Calculated properties

- Ni4SnAs3 (Imm2): DFT (r2SCAN) average Ni Bader charge 0.02 e, average Sn Bader charge 0.59 e, average As Bader charge -0.22 e
- FeRu6Ga5 (Cmmm): DFT (r2SCAN) average Fe Bader charge 0.61 e, average Ru Bader charge -0.55 e, average Ga Bader charge 0.53 e
- Zr6RuCl15 (Im-3m): r²SCAN+rVV10 average Zr Bader charge 2.07 e, average Ru Bader charge -2.22 e, average Cl Bader charge -0.68 e
- TaNb5Ru6 (Cmmm): DFT (r2SCAN) average Ta Bader charge 1.27 e, average Nb Bader charge 1.12 e, average Ru Bader charge -1.14 e
- CeCr2B6 (Immm): DFT (r2SCAN) average Ce Bader charge 1.50 e, average Cr Bader charge 0.93 e, average B Bader charge -0.56 e
- ZrV4Mn5 (P4/mmm): DFT (r2SCAN) average Zr Bader charge 0.87 e, average V Bader charge 0.54 e, average Mn Bader charge -0.61 e
- CaNi6B4 (P-3m1): DFT (r2SCAN) average Ca Bader charge 1.46 e, average Ni Bader charge -0.05 e, average B Bader charge -0.30 e
- BaBiZnF7 (P21/c): DFT (r2SCAN) average Ba Bader charge 1.77 e, average Bi Bader charge 2.26 e, average Zn Bader charge 1.50 e, average F Bader charge -0.79 e
- K2BaI4 (C2/m): r²SCAN+rVV10 average K Bader charge 0.84 e, average Ba Bader charge 1.51 e, average I Bader charge -0.80 e
- Sr2ZnRhO5 (Cmc21): DFT (r2SCAN) average Sr Bader charge 1.59 e, average Zn Bader charge 1.25 e, average Rh Bader charge 1.48 e, average O Bader charge -1.18 e
- Pd2CuIn (I4/mmm): DFT (r2SCAN) average Pd Bader charge -0.44 e, average Cu Bader charge 0.15 e, average In Bader charge 0.73 e
- Sr5Ag (C2/m): DFT (r2SCAN) average Sr Bader charge 0.42 e, average Ag Bader charge -2.10 e
- K2Co2(SO4)3 (P212121): r²SCAN+U average K Bader charge 0.90 e, average Co Bader charge 1.55 e, average S Bader charge 4.10 e, average O Bader charge -1.43 e
- C16H12N8PdPtS4 (C2/m): r²SCAN+rVV10 average Pd Bader charge 0.37 e, average Pt Bader charge 0.70 e, average C Bader charge 0.56 e, average N Bader charge -1.39 e, average H Bader charge 0.11 e, average S Bader charge -0.06 e
- ScAsTe (Pnma): DFT (r2SCAN) average Sc Bader charge 1.64 e, average As Bader charge -0.62 e, average Te Bader charge -1.02 e
- ScTaN2 (P63/mmc): DFT (r2SCAN) average Sc Bader charge 1.83 e, average Ta Bader charge 1.81 e, average N Bader charge -1.82 e
- MgZr2Pt (P4mm): DFT (r2SCAN) average Mg Bader charge 1.35 e, average Zr Bader charge 0.44 e, average Pt Bader charge -2.24 e
- CaMgCu2Si2 (P-3m1): DFT (r2SCAN) average Ca Bader charge 1.39 e, average Mg Bader charge 1.63 e, average Cu Bader charge -0.64 e, average Si Bader charge -0.87 e
- CrMnPtZn (F-43m): DFT (r2SCAN) average Cr Bader charge 0.68 e, average Mn Bader charge 0.62 e, average Pt Bader charge -1.50 e, average Zn Bader charge 0.20 e
- LaBePuN3 (P-1): DFT (r2SCAN) average La Bader charge 1.91 e, average Be Bader charge 1.68 e, average Pu Bader charge 2.03 e, average N Bader charge -1.87 e
- Ba4PI2Br (P2/m): r²SCAN+rVV10 average Ba Bader charge 1.23 e, average P Bader charge -2.03 e, average I Bader charge -0.95 e, average Br Bader charge -0.99 e
- CsRbTl2Te2 (P-3m1): r²SCAN+rVV10 average Cs Bader charge 0.76 e, average Rb Bader charge 0.76 e, average Tl Bader charge 0.29 e, average Te Bader charge -1.04 e
- C4H2CoN2O5S (P21): r²SCAN+rVV10 average Co Bader charge 1.46 e, average C Bader charge 1.17 e, average O Bader charge -1.25 e, average N Bader charge -1.36 e, average H Bader charge 0.65 e, average S Bader charge 1.51 e
- Cs2SeS (P21/c): r²SCAN+rVV10 average Cs Bader charge 0.78 e, average Se Bader charge -0.60 e, average S Bader charge -0.95 e
- Na3Mg2SbSe6 (C2/m): DFT (r2SCAN) average Na Bader charge 0.85 e, average Mg Bader charge 1.68 e, average Sb Bader charge 1.36 e, average Se Bader charge -1.21 e
- Ca3Au2Ga7 (R-3m): DFT (r2SCAN) average Ca Bader charge 1.34 e, average Au Bader charge -0.95 e, average Ga Bader charge -0.30 e
- YAgIn (P63/mmc): DFT (r2SCAN) average Y Bader charge 1.63 e, average Ag Bader charge -1.02 e, average In Bader charge -0.62 e
- MnAs2Te4 (C2/m): r²SCAN+rVV10 average Mn Bader charge 0.97 e, average As Bader charge 0.18 e, average Te Bader charge -0.33 e
- Hf2Rh5Sn (Pbam): DFT (r2SCAN) average Hf Bader charge 1.77 e, average Rh Bader charge -0.80 e, average Sn Bader charge 0.46 e
- KSc(SeO3)2 (P63mc): DFT (r2SCAN) average K Bader charge 0.89 e, average Sc Bader charge 2.17 e, average Se Bader charge 2.11 e, average O Bader charge -1.21 e
- C2H12N2O16S3U2 (P1): r²SCAN+rVV10 average N Bader charge -1.13 e, average H Bader charge 0.29 e, average U Bader charge 3.14 e, average C Bader charge 0.26 e, average S Bader charge 4.10 e, average O Bader charge -1.27 e
- BaTcH9 (P63/mmc): DFT (r2SCAN) average Ba Bader charge 1.59 e, average Tc Bader charge 1.02 e, average H Bader charge -0.29 e